DFT results

DFT (r2SCAN) run on monoclinic Cu2GeS3 in Cc, (010) surface, ending in half a plane of Cu2S2 over CuGeS2 finished: surface energy = 0.6 J/m²
r2SCAN+U run on FeLi2Br4 in Cmmm, #65, (201) surface plane, terminated by Br over Li2FeBr2 finished: surface energy = 0.2 J/m²
DFT (r2SCAN) run on VBaTlO4 in Pnma, #62, (001) surface plane, terminated by Ba over 2 O finished: surface energy = 0.6 J/m²
r2SCAN+U run on Ni2TiO4 in Fd-3m, (110) surface, ending in half a plane of NiO2 over NiTiO2 finished: surface energy = 1.7 J/m²
DFT (r2SCAN) run on IrSr2O4 in I41/acd, #142, (101) surface plane, terminated by O over SrO and Ir finished: surface energy = 1.2 J/m²
DFT (r2SCAN) run on LiSrP in P63/mmc, (10-11) surface, ending in half a plane of Sr over Li finished: surface energy = 0.8 J/m²
DFT (r2SCAN) run on Pt3Nb2 in Immm, #71, (001) surface plane, terminated by Pt over Nb finished: surface energy = 2.6 J/m²
DFT (r2SCAN) run on Mg2TiO4 in P4122, (110) surface, ending in half a plane of Mg over MgTiO3 finished: surface energy = 1.2 J/m²
DFT (r2SCAN) run on Sm3RbF10 in Fm-3m, #225, (100) surface plane, terminated by Sm over a half-occupied layer of Rb and 4 F finished: surface energy = 0.7 J/m²
DFT (r2SCAN) run on Os2Ba6ON6 in R-3, #148, (10-11) surface plane, terminated by N over Ba and OsN finished: surface energy = 0.6 J/m²
DFT (r2SCAN) run on Sc3YO in P21/c, #14, (10-1) surface plane, terminated by Sc over YSc2O finished: surface energy = 1.2 J/m²
DFT (r2SCAN) run on SnSr2Ge in P21/m, #11, (001) surface plane, terminated by Sr over Ge finished: surface energy = 0.9 J/m²